Simulation summary

Compound & Space group & Theory & Remark & Result \\
\hline
Tm$_{2}$CdS$_{4}$ thiospinel & - & OFR2 & - & V/N 24.0 Å^3/atom \\
vacancy-ordered double perovskite Cs$_{2}$SnI$_{6}$ & - & r²SCAN0 & - & formation enthalpy -1.12 eV atom⁻¹ \\
Mn1 P1 Se3 & R$\bar{3}$ & r²SCANh & - & formation enthalpy -0.58 eV atom⁻¹ \\
MoI2 & Cmce & PBE+U & it relaxed far from the starting structure & spin moment of molybdenum 3.08 Bohr magnetons \\